{"compound": "gas-phase ion-pair formation e⁻ + TiCl3(Me-amd) → TiCl3⁻ + Me-amd⁺ (rearranged) + e⁻", "system": "Me-amd: N,N'-dimethylacetamidinato", "method": "B2GP-PLYP-D3(BJ)//ωB97X-D3(BJ)", "remark": "not checked against measurements", "thermochemical threshold at 0 K [eV]": 10.02}